Simulation summary

Calculations on ordered Sc0.5In0.25Ga0.25N (Pmm2, #25) (+1% biaxial strain in the (001) plane, other dimensions held) with PBE yield a hole conductivity effective mass (directional harmonic mean) of 0.621 m_e, an energy relative to the unstrained structure of 3.040 meV per atom and a mean in-plane stress σ∥ (positive = tensile) of 4.388 GPa.
Calculations on Mg4ZrSnO8 (P2/m, #10) with r2SCAN (remark: doubtful) yield a hole conductivity effective mass (directional harmonic mean) of 2.418 m_e.
Calculations on Sn2BiNbO6 (Amm2, #38) with PBEsol (remark: doubtful) yield a hole conductivity effective mass (directional harmonic mean) of 0.720 m_e.
Calculations on Rb2GeSe3 (C2/m, #12) (-1.5% biaxial strain in the (001) plane) with LDA yield a hole conductivity effective mass (directional harmonic mean) of 1.507 m_e.
Calculations on ordered GaSe0.75S0.25 (P3m1, #156) with PBEsol+D3(BJ) yield a hole conductivity effective mass (directional harmonic mean) of 0.234 m_e.
Calculations on wolframite-type ScNbO4 (+1% biaxial strain in the (001) plane) with r2SCAN yield a hole conductivity effective mass (directional harmonic mean) of 2.550 m_e, an energy relative to the unstrained structure of 1.917 meV per atom and a mean in-plane stress σ∥ (positive = tensile) of 2.913 GPa.
Calculations on a sheet of ordered W0.5Mo0.5S1.5Se0.5 with LDA (remark: doubtful) yield a hole conductivity effective mass (directional harmonic mean) of 3.208 m_e.
With LDA, we obtain for InGaAl2O6 (Cm) (-1% biaxial strain in the (001) plane) a hole conductivity effective mass (directional harmonic mean) of 1.119 m_e, an energy relative to the unstrained structure of 1.119 meV per atom and a mean in-plane stress σ∥ (positive = tensile) of -1.713 GPa.
Calculations on Zn3SSeTe (P3m1, #156) (-1.5% biaxial strain in the (0001) plane) with PBE+D3(BJ) yield a hole conductivity effective mass (directional harmonic mean) of 0.231 m_e, an energy relative to the unstrained structure of 4.119 meV per atom and a mean in-plane stress σ∥ (positive = tensile) of -1.900 GPa.
Calculations on CuBS2 (I-42d, #122) (-1.2% biaxial strain in the (001) plane) with PBEsol yield a hole conductivity effective mass (directional harmonic mean) of 0.576 m_e, an energy relative to the unstrained structure of 2.472 meV per atom and a mean in-plane stress σ∥ (positive = tensile) of -2.338 GPa.
With r2SCAN, we obtain for Mg4Zn3O7 (R-3m, #166) a hole conductivity effective mass (directional harmonic mean) of 1.296 m_e.
Calculations on t-ZrO2 (+3% uniaxial strain along [110]) with PBEsol (remark: doubtful) yield a hole conductivity effective mass (directional harmonic mean) of 1.367 m_e.